{"compound": "Si grown at 1200 °C and doped with B to 10^19.83 cm⁻³", "method": "VASP (PBEsol)", "decimal logarithm of the hole number density per cubic centimetre": 19.83, "acceptor energy level [eV]": 0.0263, "common logarithm of the solubility per cubic centimeter": 20.22, "supersaturation expressed as a chemical potential difference [eV]": -0.145}